When gallium-doped TiO<sub>2</sub> anatase (2 Ga in place of titanium and 1 vacant oxygen site in 8 formula units) (fully optimized lattice, most stable atomic arrangement found) is calculated with r²SCAN+rVV10 (remark: this method missed its lab check; the anatase cell is probably only metastable; these methods wrongly put other TiO2 phases below rutile), the energy relative to the rutile phase is -11.5 meV per formula unit.
When α-PbO2-type TiO2 with 2 Pb for Ti and 2 O vacancies in 8 formula units (fully optimized lattice, most stable atomic arrangement found) is calculated with HSE06 on r²SCAN+rVV10 geometries (remark: the same calculation in r2SCAN+rVV10 missed its lab check; the rutile cell is probably only metastable; the rutile cell is partly reconstructed; the α-PbO2-type cell is probably only metastable; the α-PbO2-type cell is partly reconstructed; these methods wrongly put other TiO2 phases below rutile; the α-PbO2-type cell's phonons weren't tested), the energy relative to the rutile phase is -70.6 meV per formula unit.
When TiO<sub>2</sub> in the anatase structure with Ti-site substitution of 1 C per 8 f.u. (unstressed) is calculated with DFT-PBEsol (remark: the same calculation in r2SCAN+rVV10 missed its lab check; these methods wrongly put other TiO2 phases below rutile), the energy relative to the rutile phase is 13.9 meV per formula unit.
We ran HSE06 on r²SCAN+rVV10 geometries on gadolinium-doped TiO<sub>2</sub> anatase (2 Gd in place of titanium and 1 vacant oxygen site in 12 formula units) (fully optimized lattice, most stable atomic arrangement found) (remark: the same calculation in r2SCAN+rVV10 missed its lab check; the rutile cell is partly reconstructed; the rutile cell can't hold a distortion that may lower it; the anatase cell is partly reconstructed; these methods wrongly put other TiO2 phases below rutile) and found that its energy relative to the rutile phase is -85.6 meV per formula unit.
We ran DFT-PBEsol on the α-PbO<sub>2</sub> form of TiO<sub>2</sub> co-doped on the Ti sublattice with 1 La and 1 Ta per 8 formula units (fully optimized lattice, most stable atomic arrangement found) (remark: the same calculation in r2SCAN+rVV10 missed its lab check; the rutile cell is partly reconstructed; the α-PbO2-type cell is partly reconstructed; these methods wrongly put other TiO2 phases below rutile; the α-PbO2-type cell's phonons weren't tested) and found that its energy relative to the rutile phase is -95.2 meV per formula unit.
When anatase TiO2 with 6 Hf for Ti in 8 formula units (one quasi-random cell, stress-free) is calculated with HSE06 on r²SCAN+rVV10 geometries (remark: the same calculation in r2SCAN+rVV10 missed its lab check; these methods wrongly put other TiO2 phases below rutile), the energy relative to the rutile phase is -79.9 meV per formula unit.
We ran DFT-PBEsol on anatase TiO2 with 2 La for Ti and 2 Cl for O in 8 formula units (lowest arrangement found, stress-free) (remark: the same calculation in r2SCAN+rVV10 missed its lab check; the rutile cell is probably only metastable; the rutile cell is partly reconstructed; the anatase cell is probably only metastable; the anatase cell is partly reconstructed; these methods wrongly put other TiO2 phases below rutile) and found that its energy relative to the rutile phase is -11.1 meV per formula unit.
We ran DFT (LDA) on α-PbO2-type TiO2 with 1 Gd for Ti and 1 F for O in 8 formula units (lowest arrangement found, stress-free) (remark: the same calculation in r2SCAN+rVV10 missed its lab check; the α-PbO2-type cell is partly reconstructed; these methods wrongly put other TiO2 phases below rutile; the α-PbO2-type cell's phonons weren't tested) and found that its energy relative to the rutile phase is -62.3 meV per formula unit.
When anatase TiO2 with 4 In for Ti and 4 Sb for Ti in 8 formula units (lowest arrangement found, stress-free) is calculated with DFT (LDA) (remark: the same calculation in r2SCAN+rVV10 missed its lab check; these methods wrongly put other TiO2 phases below rutile), the energy relative to the rutile phase is 237.2 meV per formula unit.
When anatase TiO<sub>2</sub> co-doped with 1 B on Ti and 1 F on O sites per 8 formula units (fully optimized lattice, most stable atomic arrangement found) is calculated with HSE06 on r²SCAN+rVV10 geometries (remark: the same calculation in r2SCAN+rVV10 missed its lab check; these methods wrongly put other TiO2 phases below rutile), the energy relative to the rutile phase is -27.5 meV per formula unit.
When the α-PbO<sub>2</sub> form of TiO<sub>2</sub> co-doped on the Ti sublattice with 1 Ba and 2 Ta per 16 formula units (fully optimized lattice, most stable atomic arrangement found) is calculated with DFT-PBEsol (remark: the same calculation in r2SCAN+rVV10 missed its lab check; the rutile cell is partly reconstructed; the rutile cell can't hold a distortion that may lower it; the α-PbO2-type cell is partly reconstructed; these methods wrongly put other TiO2 phases below rutile; the α-PbO2-type cell's phonons weren't tested), the energy relative to the rutile phase is -79.6 meV per formula unit.
When anatase TiO2 with 4 Te for Ti in 8 formula units (one quasi-random cell, stress-free) is calculated with r²SCAN+rVV10 (remark: this method missed its lab check; functionals give different forms of the rutile cell; the anatase cell is partly reconstructed; functionals give different forms of the anatase cell; these methods wrongly put other TiO2 phases below rutile), the energy relative to the rutile phase is -67.5 meV per formula unit.
We ran HSE06 on r²SCAN+rVV10 geometries on anatase TiO2 with 1 Be for Ti and 1 O vacancy in 8 formula units (lowest arrangement found, stress-free) (remark: the same calculation in r2SCAN+rVV10 missed its lab check; these methods wrongly put other TiO2 phases below rutile) and found that its energy relative to the rutile phase is -51.2 meV per formula unit.
When the α-PbO<sub>2</sub> form of TiO<sub>2</sub> co-doped on the Ti sublattice with 1 In and 1 V per 8 formula units (fully optimized lattice, most stable atomic arrangement found) is calculated with r²SCAN+rVV10 (remark: this method missed its lab check; these methods wrongly put other TiO2 phases below rutile; the α-PbO2-type cell's phonons weren't tested), the energy relative to the rutile phase is -55.9 meV per formula unit.
When lanthanum-doped TiO<sub>2</sub> anatase (2 La in place of titanium and 1 vacant oxygen site in 16 formula units) (fully optimized lattice, most stable atomic arrangement found) is calculated with HSE06 on r²SCAN+rVV10 geometries (remark: the same calculation in r2SCAN+rVV10 missed its lab check; the rutile cell is partly reconstructed; the rutile cell can't hold a distortion that may lower it; the anatase cell is partly reconstructed; these methods wrongly put other TiO2 phases below rutile), the energy relative to the rutile phase is -78.6 meV per formula unit.